DFT (r2SCAN) gives cubic W₃Co₂Si in Fd-3m, no. 227 a density of 14.75 g/cm³, a cohesive energy of 6.41 eV/atom and a states at Fermi level of 0.94 per eV per atom.
DFT (r2SCAN) predicts that hexagonal ScPtGe in P6₃/mmc, no. 194 has a density of 10.00 g/cm³, a cohesive energy of 5.62 eV/atom and a states at Fermi level of 0.406 per eV per atom.
hybrid DFT (HSE06) gives Cs2CdHf2O6 in I4/mmm a formation energy of -2.48 eV/atom.
DFT (r2SCAN) predicts that tetragonal LiNdTiO₄ in P4/nmm, no. 129 has a volume of 12.0 Å³/atom.